{"compound": "LiCoSi₂", "space_group": "Fm3̄m", "method": "r2SCAN", "density [g cm⁻³]": 4.68, "crystal binding energy relative to isolated atoms [eV per atom]": 4.12, "DOS at E_F [per eV per atom]": 0.166}
{"compound": "K₂MnVCl₆", "space_group": "Pmc2₁", "method": "r²SCAN+U+rVV10", "magnetic moment [μB/atom]": 0.00}
{"compound": "MgFeMo₂O₈", "space_group": "P2/c", "method": "r²SCAN+U", "remark": "the magnetic order is undecided", "magnetic moment [μB/atom]": 0.33}
{"compound": "Fe₂OCl₄", "space_group": "C2/m", "method": "r2SCAN", "calculated min. direct gap [eV]": 2.09}
{"compound": "LiAlSiS₄", "space_group": "I4̄", "method": "r2SCAN", "r2SCAN electronic dielectric constant": 4.23}
{"compound": "PtZrSe2S2", "space_group": "P-3m1", "method": "TASK", "calculated difference between the minimum direct gap and the fundamental gap with the TASK functional [eV]": 0.49}
{"compound": "Li₂GeTeO₆", "space_group": "R3", "method": "r2SCAN", "bulk modulus [GPa]": 92}
{"compound": "LiFePdF₆", "space_group": "P3̄1c", "method": "r2SCAN", "magnetic moment [μB/atom]": 0.33}
{"compound": "Al₂(HPO₄)(H₂PO₄)(PO₄)", "space_group": "P1", "method": "DD-r²SCANH", "DD-r2SCANH minimum direct gap minus fundamental gap [eV]": 0.07}
{"compound": "CaCo₄O₅", "space_group": "C2/m", "method": "r²SCAN+U", "V/N [Å^3/atom]": 10.4}
{"compound": "Sc₂ZrS₄", "space_group": "Cmmm", "method": "r²SCAN+rVV10", "mean discharge potential against lithium with a lower cut-off of 0.05 V [V]": 0.41, "specific capacity for lithium down to 0.05 V [mAh/g]": 693, "volume expansion on discharge to 0.05 V vs. Li metal [%]": 85}
{"compound": "NaGa(CO₃)(OH)₂", "space_group": "Imma", "method": "r2SCAN", "r2SCAN electronic dielectric constant": 2.52}
{"compound": "Ba3In2S5Cl2", "space_group": "Amm2", "method": "r²SCAN+rVV10", "calculated min. direct gap [eV]": 2.16}
{"compound": "TlDyF₄", "space_group": "P4/mmm", "method": "r2SCAN", "remark": "4f moments left out", "magnetic moment [μB/atom]": 0.00}
{"compound": "Ba4Pd5Zn3", "space_group": "Amm2", "method": "r2SCAN", "E_form [eV per atom]": -0.47}
{"compound": "K₃BP₂", "space_group": "R3̄m", "method": "r²SCAN+rVV10", "magnetic moment [μB/atom]": 0.00}
{"compound": "La₂HfO₄Cl₂", "space_group": "I4/mmm", "method": "HSE06", "V/N [Å^3/atom]": 17.5}
{"compound": "Gd₂Pd₄PtHg", "space_group": "P4/mmm", "method": "r2SCAN", "density [g cm⁻³]": 12.97, "ΔE vs. competing phases [meV per atom]": 31, "crystal binding energy relative to isolated atoms [eV per atom]": 4.61, "DOS at E_F [per eV per atom]": 0.27}
{"compound": "Fe9Rh3Si4", "space_group": "P-43m", "method": "PBE", "V/N [Å^3/atom]": 11.8}
{"compound": "Mn₂FeF₆", "space_group": "Cmmm", "method": "r²SCAN+U", "density [g cm⁻³]": 4.01, "ΔE vs. competing phases [meV per atom]": 2}
{"compound": "Rb₂IrF₆", "space_group": "P3̄m1", "method": "r2SCAN", "calculated bandgap [eV]": 0.59}
{"compound": "MnNi₂Zn", "space_group": "Fm3̄m", "method": "r2SCAN", "density [g cm⁻³]": 8.30, "crystal binding energy relative to isolated atoms [eV per atom]": 3.78, "DOS at E_F [per eV per atom]": 0.253}
{"compound": "CuSeO₄·H₂O", "space_group": "P1̄", "method": "r²SCAN+rVV10", "E_form [eV per atom]": -0.87}
{"compound": "KMg₂Au₃", "space_group": "P6/mmm", "method": "r2SCAN", "V/N [Å^3/atom]": 22.6}
{"compound": "BaBiO(BO₃)", "space_group": "C2/m", "method": "r2SCAN", "E_form [eV per atom]": -2.38}
{"compound": "TmB3O6", "space_group": "R3", "method": "PBE", "bulk modulus [GPa]": 163}
{"compound": "LaOs₂Al₂B", "space_group": "P4/mmm", "method": "r2SCAN", "E_form [eV per atom]": -0.59}
{"compound": "VI₂", "space_group": "Pbcn", "method": "r²SCAN+rVV10", "magnetic moment [μB/atom]": 1.00}
{"compound": "RbTiTaO₅", "space_group": "P2₁/m", "method": "r2SCAN", "calculated bandgap [eV]": 3.55}
{"compound": "Tl₂Sn₃Se₄", "space_group": "Cm", "method": "r2SCAN", "E_form [eV per atom]": -0.42}
{"compound": "Fe8Ga3Al", "space_group": "Imm2", "method": "r2SCAN", "V/N [Å^3/atom]": 12.5}
{"compound": "LaYPd₆", "space_group": "P6₃/mmc", "method": "r2SCAN", "V/N [Å^3/atom]": 18.0}